clean InP(110), O atom (bonded to O, and to P of the surface) of intact adsorbed O2, coverage = 0.68/nm2 by HSE06 ΔSCF on r2SCAN+rVV10 geometries (remark: its lab check passed, but had no case like this; a bond of the surface opens; less sure, as electrons probably drifted into a level that the hole pulls down) → core-level O 1s binding energy (from the vacuum level of the adsorbate-free surface, calibrated to one measured line) 537.11 eV
amorphous SiO2 with 2.1 OSiMe3 and 2.1 OH per nm², recoil ejection of OH from the surface, kick along the outward normal to the group OH as a whole, which has 1 O-Si bond to the surface and whose O lies 4.09 Å below the highest atom, 1.45 nm² cell at 0 K by r2SCAN (remark: a learned potential made the glass) → length of its O-Si bond to the surface (before the kick) 1.62 Å, O-H bond length within the group (before the kick) 0.97 Å, total Bader charge of the group (before the kick) -0.80 e, Bader charge of the kicked O (before the kick) -1.49 e, mean Bader charge of the Si bonded to it (before the kick) 3.22 e
hydroxylated wz-ZnO(0001) (5.6 μ-OH nm⁻²), C atom (bonded to 2 H, C and Zn) of intact adsorbed ZnEt2, coverage = 0.92/nm2 by PBEsol ΔSCF on r2SCAN+rVV10 geometries (remark: its lab check passed, but had no case like this; the slab has an unscreened polarization field; the slab's own field lowers the top's lines by roughly 0.2 eV against the substrate's; at best metastable, as a reacted form is lower; a bond of the surface opens) → core-level C 1s binding energy (from the vacuum level of the adsorbate-free surface, calibrated to one measured line) 287.32 eV
uncovered (111) face of platinum, surface Pt atom (bonded to 9 Pt, and to Cl of the adsorbate; level with the adsorbate-free surface's top heavy atom; one of 3 alike) beside the adsorbed product of the step TiCl4 → TiCl3* + Cl*, coverage = 0.94/nm2 by r2SCAN ΔSCF on r2SCAN+rVV10 geometries (remark: its lab check passed, but had no case like this; the program warned about the relaxation's electronic state; the product may have lower forms) → core-level Pt 4f7/2 binding energy (from the Fermi level, calibrated to one measured line) 70.94 eV, core-level Pt 4f7/2 binding-energy shift (relative to the substrate's own line) -0.12 eV, initial-state part of the Pt 4f7/2 shift (relative to the substrate's own line) -0.22 eV, final-state (screening) part of the Pt 4f7/2 shift (relative to the substrate's own line) 0.10 eV
C-type scandium oxide, defect pair of a magnesium-for-scandium substitution and a zirconium-for-scandium substitution (Mg_Sc–Zr_Sc), lowest-energy structure taken separately for each charge by DD-r2SCAN (remark: not checked against measurements) → relaxation volume (charge 0) -0.1 Å³, slope of the formation energy with tensile biaxial strain in the (001) plane (charge 0, minimum over orientations) 1 meV/%, slope of the formation energy with tensile biaxial strain in the (001) plane (charge 0, maximum over orientations) 3 meV/%, slope of the formation energy with tensile strain under uniaxial stress along [110] (charge 0, minimum over orientations) -6 meV/%, slope of the formation energy with tensile strain under uniaxial stress along [110] (charge 0, maximum over orientations) 6 meV/%
amorphous 5:1:3 indium-gallium-zinc oxide, O atom (bonded to 2 In and 1 Ga at 1.85 to 2.20 Å), non-defective cell, melt-quench realization 5 by r2SCAN with semicore states (remark: such values missed their lab check; a learned potential made the glass) → quadrupole coupling C_Q of ¹⁷O 4.34 MHz
the reaction Mo((CH3)3CN)2(N(CH3)2)2* → Mo((CH3)3CN)2(CH3NCH2)(N(CH3)2)* + H* on Mo(110) precovered with 9.1 CO per nm², 1.75 nm² cell by harmonic transition-state theory on r2SCAN+rVV10//rev-vdW-DF2 (remark: the same calculation in rev-vdW-DF2 missed its lab check on clean surfaces' barriers; any barrier to entering the layer is left out; may be too fast, as any rise to the separated fragments isn't counted) → log10 of the reaction probability per collision from the gas (300 °C, if the layer doesn't block it) -0.4
YCoGe2 (space group Cmcm) by LAK (remark: not checked against measurements) → product ρλ of resistivity and mean free path (constant mean free path, along a) 11.6 ×10⁻¹⁶ Ω m², product ρλ of resistivity and mean free path (constant mean free path, along b) 37.8 ×10⁻¹⁶ Ω m², product ρλ of resistivity and mean free path (constant mean free path, along c) 9.35 ×10⁻¹⁶ Ω m², product ρλ of resistivity and mean free path (constant mean free path, averaged over directions) 13.7 ×10⁻¹⁶ Ω m²
clean RuAl(110), F atom (bonded to C; one of 6 alike) of intact adsorbed hexafluorobutadiene, coverage = 1.00/nm2 by r2SCAN ΔSCF on r2SCAN+rVV10 geometries (remark: not checked against measurements; at best metastable, as a reacted form is lower) → core-level F 1s binding-energy shift (relative to F bonded to C in gaseous C4F6, a mean over 6 such atoms, after adding the adsorbate-free surface's work function) -3.73 eV, initial-state part of the F 1s shift (relative to F bonded to C in gaseous C4F6, a mean over 6 such atoms, after adding the adsorbate-free surface's work function) -1.16 eV, final-state (screening) part of the F 1s shift (relative to F bonded to C in gaseous C4F6, a mean over 6 such atoms, after adding the adsorbate-free surface's work function) -2.57 eV
hydroxylated hexagonal La2O3(0001) surface at a coverage of 10.0 OH nm⁻², C atom (bonded to H and 2 C, and to La of the surface) of intact adsorbed acetylacetone (enol), coverage = 0.83/nm2 by HSE06 ΔSCF on r2SCAN+rVV10 geometries (remark: not checked against measurements; one of several forms of this termination; the surface is metastable, as it has a lower form; at best metastable, as a reacted form is lower; a bond of the surface opens; a little less sure, as it converged slowly) → core-level C 1s binding-energy shift (relative to C bonded to H and 2 C in gaseous Hacac) -2.78 eV
amorphous In-Ga oxide (In:Ga = 3:1), In atom (with a share of the trapped electrons; neighbours O at 2.07, 2.22 and 2.33 Å; nearest metal In at 3.06 Å; 4.11 Å from the defect) at interstitial H (charge -1; as a hydroxyl; nearest metals In at 2.3 Å, In at 2.4 Å, In at 2.7 Å, In at 2.9 Å and In at 2.9 Å) by LAK ΔSCF on r2SCAN geometries (remark: not checked against measurements; a learned potential made the glass; metals trap two of the electrons, and in HSE06 such forms are almost never as stable as charge +1; without the cell's charged background, about 0.2 eV higher per unit of positive charge) → core-level In 3d binding-energy shift (relative to its element's mean in the defect-free film) -0.25 eV
zircon-type hafnium silicate, defect pair of a phosphorus-for-silicon substitution and an yttrium-for-hafnium substitution (P_Si–Y_Hf), lowest-energy structure taken separately for each charge by HSEsol (remark: one charge would lose its carrier to a band; not checked against measurements) → transition level above valence band (+1/0) 0.00 eV, pressure coefficient of the transition level's height above the valence band (+1/0) -4 meV/GPa, pressure coefficient of the transition level's depth below the conduction band (+1/0) 26 meV/GPa